formula  system  functional  remark  result
the aqueous cleavage of the Ge-H bond of Ge(SiH3)(OH)2-H (a cluster model of SiGe) by F⁻  3 further explicit waters, etchant at 1 mol/L, an alternative to the lowest path found, associative path  r2SCAN-D4/SMD//B3LYP-D4  this method missed its lab check; ωB97M-V's barriers for Ge and SiGe are far above those from measured etch rates  Gibbs energy of activation at 25 °C taken as the largest increase from the reactants or any preceding minimum 114.0 kJ/mol
HF-induced Ge-Ge bond breaking in GeH2(OH)-GeH3 (a germanium cluster model) in water  3 added explicit waters, c(etchant) = 1 mol/L, direct no-adduct path instead of the lowest path located  PBE0-D3(BJ)/SMD//B3LYP-D4  this method missed its lab check; ωB97M-V's barriers for Ge and SiGe are far above those from measured etch rates  Gibbs energy of activation at 25 °C taken as the largest increase from the reactants or any preceding minimum 141.0 kJ/mol
Si–O bond-breaking reaction of water with Si(OH)2F-OSiH3 (a cluster mimicking SiO2) promoted by F⁻(aq)  3 additional explicit H₂O, etchant at 1 mol L⁻¹, associative reaction path  LC-ωPBE-D3(BJ)/SMD//B3LYP-D4  this method missed its lab check  Gibbs energy of activation at 25 °C taken as the largest increase from the reactants or any preceding minimum 41.7 kJ/mol; log₁₀(k_TST/s⁻¹) per bond (25 °C, [etchant] = 1 M) 5.5
F⁻-induced rupture of the Si–Si bond in the model SiGe cluster SiH2(OH)-Si(SiH3)2GeH3 in water  3 additional explicit H₂O, etchant at 1 mol L⁻¹, associative reaction path  r2SCAN-D4/SMD//B3LYP-D4  this method missed its lab check  Gibbs energy of activation at 25 °C taken as the largest increase from the reactants or any preceding minimum 33.5 kJ/mol; log₁₀(k_TST/s⁻¹) per bond (25 °C, [etchant] = 1 M) 6.9
aqueous oxidation of the Si-Si bond of Si(SiH3)(PH2)(OH)-SiH3 (a cluster model of silicon with phosphorus) by H2O2  explicit solvation by 3 extra waters, 1 molar etchant, oxidation in more than one elementary step  r2SCAN-D4/SMD//B3LYP-D4  this method missed its lab check  Gibbs energy of activation at 25 °C taken as the largest increase from the reactants or any preceding minimum 96.9 kJ/mol; log₁₀(k_TST/s⁻¹) per bond (25 °C, [etchant] = 1 M) -4.2
the aqueous cleavage of the In-O bond of In(OH)F(H2O)-OIn(OH)2(H2O) (a cluster model of In2O3) by HF with H3O⁺  3 further explicit waters, etchant at 1 mol/L, its parts already together, an alternative to the lowest path found, a path on which the metal first binds the new group  r2SCAN-D4/SMD//B3LYP-D4  this method missed its lab check; the metal has fewer neighbors than in many solids, so may react far more easily than its film; the metal may hold too few waters; ωB97M-V's barriers on metals are below measured ones; forms with a further bridge, which can be much lower, were left out  Gibbs energy of activation at 25 °C taken as the largest increase from the reactants or any preceding minimum 48.0 kJ/mol
Si–Ge bond scission in aqueous Si(GeH3)(OH)2-GeH3, a molecular model of SiGe, by H2O with the aid of NH3  3 additional explicit H₂O, etchant at 1 mol L⁻¹, alternative pathway (associative) rather than the lowest found  LC-ωPBE-D3(BJ)/SMD//B3LYP-D4  this method missed its lab check; ωB97M-V's barriers for Ge and SiGe are far above those from measured etch rates  Gibbs energy of activation at 25 °C taken as the largest increase from the reactants or any preceding minimum 60.4 kJ/mol
aqueous cleavage of the Si-O bond of Si(CH3)3-OSi(OH)3 (a cluster model of a silylated oxide or low-k film) by water (helped by acetic acid)  1 M etchant, +3 explicit H2O, direct reaction, no adduct formed  ωB97M-V/SMD//B3LYP-D4  this method missed its lab check  Gibbs energy of activation at 25 °C taken as the largest increase from the reactants or any preceding minimum 89.2 kJ/mol; log₁₀(k_TST/s⁻¹) per bond (25 °C, [etchant] = 1 M) -2.8; per-bond log_10(k_TST/L mol⁻¹ s⁻¹) at 25 °C in the dilute limit -2.8
Si-O bond breaking by aqueous NH4⁺ HF2⁻ etchant in the Si(CH3)3-OSiH3 cluster model of low-k carbon-doped oxide  extra explicit H2O: 3, etchant: 1 mol/L, preassociated, pathway: direct, no adduct  r2SCAN-D4/SMD//B3LYP-D4  this method missed its lab check  Gibbs energy of activation at 25 °C taken as the largest increase from the reactants or any preceding minimum 77.1 kJ/mol; log10 k (Eyring, per bond, k in s⁻¹, 25 °C, 1 M preassociated etchant) -0.7
aqueous oxidation of the Si-Si bond of SiF-Si at a corner of a ten-atom cage cut from silicon and capped with H, as on a (111) face (a cluster model of silicon) by HO2⁻  explicit solvation by 3 extra waters, 1 molar etchant, oxidation in more than one elementary step  LC-ωPBE-D3(BJ)/SMD//B3LYP-D4  this method missed its lab check  ΔG‡ at 25 °C (maximum rise in G from the reactants or any prior on- or off-path minimum) 86.6 kJ/mol; log₁₀(k_TST/s⁻¹) per bond (25 °C, [etchant] = 1 M) -2.4
Si-H cleavage by OH⁻(aq) in Si(SiH3)F2-H (cluster model for Si)  3 additional explicit H₂O, etchant at 1 mol L⁻¹, associative reaction path  LC-ωPBE-D3(BJ)/SMD//B3LYP-D4  this method missed its lab check  Gibbs energy of activation at 25 °C taken as the largest increase from the reactants or any preceding minimum 79.3 kJ/mol; log₁₀(k_TST/s⁻¹) per bond (25 °C, [etchant] = 1 M) -1.1
aqueous-phase hydrolysis of the Si-O linkage by H3O⁺ in the SiF3-OSi(OSiH3)3 cluster representing SiO2  3 additional explicit H₂O, etchant at 1 mol L⁻¹, associative reaction path  ωB97M-V/C-PCM//B3LYP-D4  this method missed its lab check; probably too high, as the hydronium must stay beside the bond  Gibbs energy of activation at 25 °C taken as the largest increase from the reactants or any preceding minimum 88.8 kJ/mol; log₁₀(k_TST/s⁻¹) per bond (25 °C, [etchant] = 1 M) -2.8